Calculated properties

| compound | case | functional | remark | result |
|---|---|---|---|---|
| Gd,F-codoped polar orthorhombic ZrO2 (Pca2₁) with Gd on 6.25% of cation sites and F on 3.12% of anion sites | stress-free, one quasi-random Zr30Gd2O62F2 cell, single domain, axis 1 the long one and 3 along the polarization as counted from fluorite | PBEsol | not checked against measurements | piezoelectric constant e33 -1.46 C/m²; piezoelectric constant e31 -1.47 C/m²; piezoelectric constant e32 -1.63 C/m²; piezoelectric constant e15 -0.24 C/m²; piezoelectric constant e24 0.80 C/m² |
| polar o-Hf0.5Zr0.5O2 with 6.25% of the cations replaced by La and 1.56% of the O sites left vacant as compensation | (111) film at -1% biaxial strain, one quasi-random Hf15Zr15La2O63 cell, single domain, axis 1 the long one and 3 along the polarization as counted from fluorite | r2SCAN | not checked against measurements | piezoelectric constant e33 -1.49 C/m²; piezoelectric constant e31 -1.53 C/m²; piezoelectric constant e32 -1.73 C/m²; piezoelectric constant e15 -0.45 C/m²; piezoelectric constant e24 0.63 C/m² |
| wurtzite Al0.67Sc0.33N doped with 8.33% La on the cation sites | (0001) film at -2% biaxial strain, one quasi-random Al28Sc16La4N48 cell, single domain | r2SCAN+rVV10 | not checked against measurements | piezoelectric constant e33 1.95 C/m²; piezoelectric constant e31 -0.66 C/m²; piezoelectric constant e15 -0.61 C/m²; piezoelectric constant e31,f of a clamped film -1.63 C/m² |
| Ti-doped polar orthorhombic ZrO2 (Pca2₁) with Ti on 6.25% of cation sites | (111) film at +2% biaxial strain, one quasi-random Zr30Ti2O64 cell, single domain, axis 1 the long one and 3 along the polarization as counted from fluorite | r2SCAN | not checked against measurements | piezoelectric constant e33 -2.01 C/m²; piezoelectric constant e31 -3.83 C/m²; piezoelectric constant e32 -2.58 C/m²; piezoelectric constant e15 -0.65 C/m²; piezoelectric constant e24 0.76 C/m² |
| wurtzite GaN doped with 33.3% La on the cation sites | (0001) film at 0% biaxial strain, one quasi-random Ga32La16N48 cell, single domain | r2SCAN+rVV10 | not checked against measurements | piezoelectric constant e33 1.05 C/m²; piezoelectric constant e31 -1.02 C/m²; piezoelectric constant e15 -0.76 C/m²; piezoelectric constant e31,f of a clamped film -1.52 C/m² |
| wurtzite Al0.75Sc0.25N doped with 8.33% La on the cation sites | (0001) film at 0% biaxial strain, one quasi-random Al32Sc12La4N48 cell, single domain | r2SCAN+rVV10 | not checked against measurements | piezoelectric constant e33 2.26 C/m²; piezoelectric constant e31 -0.65 C/m²; piezoelectric constant e15 -0.44 C/m²; piezoelectric constant e31,f of a clamped film -1.79 C/m² |
| wurtzite Al0.75Sc0.25N doped with 2.08% La on the cation sites | stress-free, one quasi-random Al35Sc12LaN48 cell, single domain | r2SCAN | not checked against measurements | piezoelectric constant e33 2.15 C/m²; piezoelectric constant e31 -0.67 C/m²; piezoelectric constant e15 -0.32 C/m²; piezoelectric constant e31,f of a clamped film -1.73 C/m² |
| polar orthorhombic (Pca21) HfO2 with V on 3.12% of the cation sites and N on 1.56% of the anion sites | stress-free, one quasi-random Hf31VO63N cell, single domain, axis 1 the long one and 3 along the polarization as counted from fluorite | HSE06 | not checked against measurements | piezoelectric constant e33 -1.37 C/m²; piezoelectric constant e31 -2.31 C/m²; piezoelectric constant e32 -1.57 C/m²; piezoelectric constant e15 -0.44 C/m²; piezoelectric constant e24 0.52 C/m² |
| polar o-Hf0.5Zr0.5O2 with 6.25% of the cations replaced by Al and 1.56% of the O sites left vacant as compensation | (001) film at 0% biaxial strain, one quasi-random Hf15Zr15Al2O63 cell, single domain, axis 1 the long one and 3 along the polarization as counted from fluorite | PBEsol | not checked against measurements | piezoelectric constant e33 -1.38 C/m²; piezoelectric constant e31 -1.70 C/m²; piezoelectric constant e32 -1.66 C/m²; piezoelectric constant e15 -0.34 C/m²; piezoelectric constant e24 0.98 C/m² |
| wurtzite GaN with Ca on 8.33% of the cation sites and Hf on 8.33% of the cation sites | stress-free, one quasi-random Ga40Ca4Hf4N48 cell, single domain | PBEsol | not checked against measurements | piezoelectric constant e33 1.10 C/m²; piezoelectric constant e31 -0.46 C/m²; piezoelectric constant e15 -0.31 C/m²; piezoelectric constant e31,f of a clamped film -0.86 C/m² |
| wurtzite GaN with Gd on 33.3% of the cation sites | (0001) film at -2% biaxial strain, one quasi-random Ga32Gd16N48 cell, single domain | r2SCAN | not checked against measurements | piezoelectric constant e33 0.94 C/m²; piezoelectric constant e31 -0.72 C/m²; piezoelectric constant e15 -0.55 C/m²; piezoelectric constant e31,f of a clamped film -1.17 C/m² |
| wurtzite AlN with 16.7% Ca and 16.7% Hf on the cation sublattice | (0001) film at +3% biaxial strain, one quasi-random Al32Ca8Hf8N48 cell, single domain | PBEsol | not checked against measurements | piezoelectric constant e33 2.76 C/m²; piezoelectric constant e31 -0.51 C/m²; piezoelectric constant e15 -0.13 C/m²; piezoelectric constant e31,f of a clamped film -2.49 C/m² |
| HfO2 in the polar orthorhombic Pca2_1 structure doped with Si at 6.25% of cation sites and containing uncompensated O vacancies at 1.56% of O sites | stress-free, one quasi-random Hf30Si2O63 cell, single domain, axis 1 the long one and 3 along the polarization as counted from fluorite | r2SCAN | not checked against measurements | piezoelectric constant e33 -1.75 C/m²; piezoelectric constant e31 -2.21 C/m²; piezoelectric constant e32 -1.28 C/m²; piezoelectric constant e15 -0.52 C/m²; piezoelectric constant e24 0.76 C/m² |
| polar orthorhombic (Pca21) ZrO2 with Lu on 6.25% of the cation sites and compensating vacancies on 1.56% of the O sites | stress-free, one quasi-random Zr30Lu2O63 cell, single domain, axis 1 the long one and 3 along the polarization as counted from fluorite | PBEsol | not checked against measurements | piezoelectric constant e33 -1.33 C/m²; piezoelectric constant e31 -1.17 C/m²; piezoelectric constant e32 -1.60 C/m²; piezoelectric constant e15 -0.18 C/m²; piezoelectric constant e24 0.76 C/m² |
| polar o-HfO2 with 3.12% of the cations replaced by Sr and 1.56% of the O sites left vacant as compensation | (111) film at -3% biaxial strain, one quasi-random Hf31SrO63 cell, single domain, axis 1 the long one and 3 along the polarization as counted from fluorite | r2SCAN | not checked against measurements | piezoelectric constant e33 -1.96 C/m²; piezoelectric constant e31 -1.29 C/m²; piezoelectric constant e32 -1.84 C/m²; piezoelectric constant e15 -0.16 C/m²; piezoelectric constant e24 0.66 C/m² |
| Ce-doped polar orthorhombic Hf0.5Zr0.5O2 (Pca2₁) with Ce on 6.25% of cation sites | (001) film at -2% biaxial strain, one quasi-random Hf15Zr15Ce2O64 cell, single domain, axis 1 the long one and 3 along the polarization as counted from fluorite | r2SCAN | not checked against measurements | piezoelectric constant e33 -0.78 C/m²; piezoelectric constant e31 -0.97 C/m²; piezoelectric constant e32 -1.64 C/m²; piezoelectric constant e15 -0.03 C/m²; piezoelectric constant e24 0.82 C/m² |